Calculations on DyPt4In (F-43m) with r2SCAN meta-GGA yield an average QTAIM charge of Dy of 1.76 e, an average QTAIM charge of Pt of -0.62 e and an average QTAIM charge of In of 0.70 e. Calculations on V2Ir3Zn (P4/mmm) with r2SCAN meta-GGA yield a density of states at the Fermi level with spin-orbit coupling of 0.54 per eV per atom and a spin-orbit-corrected cohesive energy E_coh of 5.49 eV/atom.